DFT results

Ba-Li-Zn compound Ba3Li2Zn in P4/mmm, No. 123; HISS+SOC; density of states within about 0.2 eV of the Fermi level 1.057 states/eV per atom
Ti2CuSn in P4/mmm; LAK; density of states within about 0.2 eV of the Fermi level 0.954 states/eV per atom; mean Fermi velocity 3.045 10⁵ m/s
Mn-Co-Ga compound Mn2CoGa in P4mm, No. 99, in the unit cell of Mn2CoAl; HSE06 (remark: doubtful: it relaxed to a cell whose proportions differ from the given one's by over 8%); density of states within about 0.2 eV of the Fermi level 0.264 states/eV per atom; spin polarisation near the Fermi level -14.22 %; largest spin moment on one atom 4.391 μB
Sc3Cu2Zn in P4/mmm, +0.5% uniaxial strain along [110]; HSE06; density of states within about 0.2 eV of the Fermi level 0.508 states/eV per atom; energy relative to the unstrained cell 0.198 meV/atom; uniaxial stress, positive in tension 0.613 GPa
Pd-Ag-Sn compound Pd2AgSn in P4/mmm, No. 123; LDA; density of states within about 0.2 eV of the Fermi level 0.461 states/eV per atom
Ta-Tl compound Ta3Tl in P4/mmm, No. 123; HISS; density of states within about 0.2 eV of the Fermi level 0.382 states/eV per atom; mean Fermi velocity 4.586 10⁵ m/s
SrPd2GeP in I4mm, No. 107; HSE06; density of states within about 0.2 eV of the Fermi level 0.325 states/eV per atom
In3B2AsSb4 in R3m; r2SCAN; density of states within about 0.2 eV of the Fermi level 0.086 states/eV per atom
TiMo2Si2C5 in R3m, +2% biaxial strain in the (0001) plane; r2SCAN; density of states within about 0.2 eV of the Fermi level 0.398 states/eV per atom; energy relative to the unstrained cell 10.88 meV/atom; mean in-plane stress, positive in tension 7.182 GPa
La-Ag compound La5Ag in P4/mmm, No. 123, +3% equibiaxial strain in (110); PBEsol; density of states within about 0.2 eV of the Fermi level 1.469 states/eV per atom; energy relative to the unstrained cell 8.419 meV/atom; mean in-plane stress, positive in tension 1.320 GPa
hexagonal Pd2Ge in P-62m, No. 189; MS0; density of states within about 0.2 eV of the Fermi level 0.233 states/eV per atom
FrPtF6 (francium platinum fluoride) in R-3m, No. 166; r2SCAN-L; density of states within about 0.2 eV of the Fermi level 1.552 states/eV per atom
MgRh2CuB in P4/mmm, on the lattice of MgRh2PtB; PBEsol; density of states within about 0.2 eV of the Fermi level 0.195 states/eV per atom; Drude plasma energy (mean over directions) 2.134 eV; Drude plasma energy (in the basal plane) 2.248 eV; Drude plasma energy (along c) 1.885 eV; resistivity times mean free path, ρλ (mean over directions) 52.76 10⁻¹⁶ Ω m²; resistivity times mean free path, ρλ (in the basal plane) 51.03 10⁻¹⁶ Ω m²
YIrInGa4 in P4/mmm; PBEsol; density of states within about 0.2 eV of the Fermi level 0.284 states/eV per atom; shear modulus (Hill average) 48.22 GPa; Young's modulus (Hill average) 124.7 GPa; elastic constant C11 177.8 GPa; elastic constant C12 52.98 GPa; elastic constant C13 67.56 GPa
MgYNi2P2 (magnesium yttrium nickel phosphide) in P-3m1, No. 164; HSE06; density of states within about 0.2 eV of the Fermi level 0.232 states/eV per atom
Sr4As2N in I4/mmm, No. 139, in the unit cell of Sr4Au2N; mTASK; density of states within about 0.2 eV of the Fermi level 0.719 states/eV per atom
ZnLaYAl in F-43m; MS1; density of states within about 0.2 eV of the Fermi level 0.717 states/eV per atom; mean Fermi velocity 3.341 10⁵ m/s
NiSiGe in F-43m, No. 216; optB88-vdW; density of states within about 0.2 eV of the Fermi level 0.354 states/eV per atom; mean Fermi velocity 7.759 10⁵ m/s; shear modulus (Hill average) 33.62 GPa; Young's modulus (Hill average) 91.90 GPa; elastic constant C11 152.6 GPa; elastic constant C12 95.85 GPa
W5Mo in P-3m1, on the lattice of Ta5Mo; LDA; density of states within about 0.2 eV of the Fermi level 0.529 states/eV per atom
Zr3TiC (zirconium titanium carbide) in Pm-3m, No. 221; TM; density of states within about 0.2 eV of the Fermi level 1.280 states/eV per atom
Ca-Ag-Al compound CaAgAl6 in P4/mmm, No. 123; PBEsol; density of states within about 0.2 eV of the Fermi level 0.219 states/eV per atom; shear modulus (Hill average) 34.52 GPa; Young's modulus (Hill average) 89.05 GPa; elastic constant C11 107.8 GPa; elastic constant C12 34.29 GPa; elastic constant C13 62.18 GPa
Ca-Au-Al compound CaAu2Al in P63/mmc, No. 194; r2SCAN+SOC; density of states within about 0.2 eV of the Fermi level 0.352 states/eV per atom
IrNiGe2 (iridium nickel germanide) in Pmc21, No. 26; HSE06; density of states within about 0.2 eV of the Fermi level 0.207 states/eV per atom
Ti2ZrS4Se2 in P3m1, No. 156; LDA (VWN); density of states within about 0.2 eV of the Fermi level 0.212 states/eV per atom